Simulation summary

C16H15NO5 (P2_1) was studied in HSE, where its calculated least direct gap equals 4.22 eV and its calculated band gap with spin-orbit coupling equals 4.19 eV. Within r²SCAN, Ta2PtGa3 (P63/mmc) is found to have an absorption of a small sphere in water (400 to 700 nm) of 11 μm²/μm³ and an absorption of a small sphere in water (700 to 1350 nm) of 5.0 μm²/μm³. Within r²SCAN, La2Ni2Zn15 (R-3m) is found to have an interband ε2 (3 eV) of 12 and an interband ε2 (5 eV) of 8.3. Within r2SCAN+rVV10, TaBS (R-3m) is found to have a states at Fermi level with spin-orbit coupling of 0.15 per eV per atom and a cohesive energy with spin-orbit coupling of 6.78 eV/atom.